First-principles data

Calculations on Si solute at the Σ19(116)[1-10] symmetric tilt GB in bcc Mo (sitting substitutionally on Mo positions, solute excess counted as 3.27 solute atoms per nm²) with r2SCAN + Landauer transport (remark: this method missed its lab check on pure metals' clean boundaries; may not be converged; the boundary changed form in its last relaxation) yield a specific resistance added to the clean boundary's of 0.129 fΩ m², a specific resistance of 0.980 fΩ m², a mean electron reflection probability of 54.8 % and a Landauer conductance per area of 0.5594 ×10¹⁵ S/m².